crystal, symmetry, theory, volume [Å³ per atom]
orthorhombic Ni2AgIr4, "Imm2, no. 44", DFT (PBEsol), 13